DFT (r2SCAN) predicts that LaRh (Pnma) has a bulk resistivity times mean free path along the axis where the product is largest of 45.0 ×10⁻¹⁶ Ω m².

hybrid DFT (HSE06) gives trigonal Br6LiPuTl (P-31c) a theoretical energy band gap of 1.36 eV.

DFT (r2SCAN) gives orthorhombic Ag4CaY (Cmmm) a 11 component of the elastic stiffness tensor in Voigt notation of 123 GPa, a 12 component of the elastic stiffness tensor in Voigt notation of 56.0 GPa, a 13 component of the elastic stiffness tensor in Voigt notation of 20.6 GPa, a 22 component of the elastic stiffness tensor in Voigt notation of 105 GPa, a 23 component of the elastic stiffness tensor in Voigt notation of 57.0 GPa and a 33 component of the elastic stiffness tensor in Voigt notation of 122 GPa.

r2SCAN+rVV10 gives Ca5Sb3O (I4/mcm) a wavelength of the dip in R(λ) of 540 nm and a dip reflectance of 24 %.

DFT (r2SCAN) predicts that tetragonal AuIrZn2 (I4/mmm) has an optical absorption per unit volume of a small spherical particle in water between 400 and 700 nm of 20 μm²/μm³ and an optical absorption per unit volume of a small spherical particle in water between 700 and 1350 nm of 5.6 μm²/μm³.

DFT (r2SCAN) gives tetragonal Mn5Nb4V (P4/mmm) a ρ of 8.08 g/cc.

r2SCAN+U predicts that monoclinic F8MnNa2Tl (C2/m) has an enthalpy of formation of -2.63 eV atom⁻¹.

r2SCAN+U predicts that tetragonal Cr3O16RuSr8 (I422) has an effective mass of electrons of 33.00 mₑ.

r2SCAN+rVV10 shifted to the HSE06 gap predicts that GdDyCCl2 (P3m1) (remark: 4f levels left out) has a theoretical absorption edge offset above E_g of 0.04 eV, a direct absorption edge (α = 10 μm⁻¹) of 1.40 eV, an α at 589 nm (direct transitions only) of 19 per μm and a η_max of an ideal 0.5 μm thick solar cell (direct transitions only) of 32.2 %.

hybrid DFT (HSE06) predicts that monoclinic erbium chloride (C2/m) (remark: 4f levels left out) has a theoretical energy band gap of 6.05 eV.

DFT (r2SCAN) gives tetragonal CaS3Sn2 (I4/mmm) an average volume per atom of 24.2 Å^3/atom.

DFT (r2SCAN) predicts that orthorhombic FeSb4 (C2221) has a magnetic moment per atom of 0.00 μB/atom.

DFT (r2SCAN) predicts that cubic HfRh2Sc (Fm-3m) has a nearest-neighbour bond length d(Hf–Rh) of 2.80 angstrom and a nearest-neighbour bond length d(Sc–Rh) of 2.80 angstrom.

r2SCAN+U gives cubic Ba2NiO6Rh (Fm-3m) an effective mass of electrons of 5.00 mₑ.

DFT (r2SCAN) predicts that orthorhombic CuMgNi (Imma) has an absorptive part of the interband relative permittivity at 3 eV of 9.4 and an absorptive part of the interband relative permittivity at 5 eV of 5.4.

r2SCAN with spin–orbit coupling predicts that Hg2NBr (P63/mmc) has a VB spin splitting of 0.00 meV, a coefficient α of the SOC-induced valence-band spin splitting of 0.00 eV Å, a conduction band spin-splitting energy of 0.00 meV and a SOC-induced spin-splitting parameter α (conduction band) of 0.00 eV Å.